First-principles data

* monoclinic HfO₂ [P2₁/c, #14], hafnium interstitial, μ_tot(q = +3) = 1 μB, μ_tot(q = +2) = 0 μB: HISS (remark: the host also self-traps holes; such values missed their lab check) photon energy of vertical emission on hole capture at charge +2, if radiative 3.77 eV, vertical photoionization energy for hole emission from charge state +3 5.50 eV